With LAK on r2SCAN geometries, we obtain for a Ga atom (bonded to 4 O; 2.94 Å from the defect) at an O vacancy holding one H (charge +1; as H on metal; the missing O was bonded to 3 Ga; nearest metals Ga at 1.8 Å, Ga at 1.9 Å, Ga at 2.9 Å, Ga at 3.5 Å and Zn at 3.5 Å) in amorphous Ga-Zn oxide (Ga:Zn = 2:1) (remark: such values missed their lab check; a learned potential made the glass) a gallium-71 quadrupolar coupling C_Q of 26.4 MHz.

Calculations on a Ga atom (bonded to 4 O; to 5 O without the defect; 2.58 Å from the defect) at interstitial H (charge -1; as H on metal; nearest metals Ga at 1.5 Å, Ga at 2.6 Å, Ga at 2.7 Å, In at 2.8 Å and Ga at 3.1 Å) in non-crystalline In-Ga oxide of metal composition In:Ga = 1:5 with LAK on r2SCAN geometries (remark: such values missed their lab check; a learned potential made the glass; usually not the lowest form at this charge; includes a lasting rearrangement of the glass) yield a gallium-71 quadrupolar coupling C_Q of -14.4 MHz.

With r²SCAN, we obtain for a Ga atom (neighbours O at 1.81, 1.85, 1.88 and 1.92 Å; nearest metal Ga at 2.99 Å; 1.99 Å from the defect) at an O vacancy (charge +2; the missing O was bonded to 3 Ga; nearest metals Ga at 2.0 Å, Ga at 2.2 Å, Ga at 2.6 Å, Ga at 3.1 Å and Ga at 3.4 Å) in amorphous Ga2O3 (remark: such values missed their lab check; a learned potential made the glass) a gallium-71 quadrupolar coupling C_Q of 17.1 MHz and a η_Q of 0.62.

Calculations on a Ga atom (neighbours O at 1.83, 1.86, 1.90 and 1.93 Å; nearest metal Ga at 2.95 Å; 3.47 Å from the defect) at interstitial H (charge +1; as a hydroxyl; nearest metals Ga at 2.4 Å, Ga at 2.5 Å, Ga at 2.9 Å, Ga at 3.1 Å and Zn at 3.3 Å) in non-crystalline Ga-Zn oxide of metal composition Ga:Zn = 5:1 with LAK on r2SCAN geometries (remark: such values missed their lab check; a learned potential made the glass) yield a gallium-71 quadrupolar coupling C_Q of -32.0 MHz and a η_Q of 0.86.

With HSE06 on r2SCAN geometries, we obtain for a Ga atom (bonded to 5 O; 3.87 Å from the defect) at an O vacancy with one H 2.3 Å away (charge -1; as H on metal; the missing O was bonded to 1 In and 3 Ga; the metals nearest to the vacant site are Ga at 1.6 Å, Ga at 1.7 Å, Ga at 2.3 Å, In at 2.7 Å and Ga at 3.3 Å) in non-crystalline In-Ga oxide of metal composition In:Ga = 1:2 (remark: such values missed their lab check; a learned potential made the glass; metals trap two of the electrons, and in HSE06 such forms are almost never as stable as charge +1) a gallium-71 quadrupolar coupling C_Q of 12.7 MHz.

With LAK on r2SCAN geometries, we obtain for a Ga atom (bonded to 4 O and 1 H; to 4 O without the defect; 1.76 Å from the defect) at interstitial H (charge -1; as H on metal; nearest metals Ga at 1.7 Å, Ga at 1.8 Å, Ga at 2.6 Å, Zn at 2.7 Å and In at 3.1 Å) in amorphous phase of In-Ga-Zn-O with 1:4:1 cation stoichiometry (remark: such values missed their lab check; a learned potential made the glass; usually not the lowest form at this charge; the sign means little, as η is near 1) a gallium-71 quadrupolar coupling C_Q of -11.6 MHz.

With LAK on r2SCAN geometries, we obtain for a Ga atom (bonded to 4 O and 1 H; to 4 O without the defect; 1.77 Å from the defect) at interstitial H (charge -1; as H on metal; nearest metals Zn at 1.6 Å, Ga at 1.8 Å, Zn at 2.4 Å, Ga at 3.0 Å and Zn at 3.1 Å) in amorphous Ga-Zn oxide (Ga:Zn = 1:1) (remark: such values missed their lab check; a learned potential made the glass; usually not the lowest form at this charge) a gallium-71 quadrupolar coupling C_Q of 8.9 MHz.